Task: estimate the PBEsol on rescaled r2SCAN geometries result for N_i in Al3Nb (I4/mmm, No. 139) (lowest-energy site, N coordinated by 5 Al and 1 Nb, N from NH3 with H2 as by-product) (remark: not checked against measurements).
Answer: solution energy without ZPE correction 1.72 eV and E_sol incl. r2SCAN ZPE 1.30 eV

Q: What does RPBE on r2SCAN geometries give for Fe_Ni in NiSi2 (Fm-3m, No. 225) (remark: not checked against measurements)?
A: The heat of solution of iron (references: bulk Fe and bulk Ni) is -0.53 eV.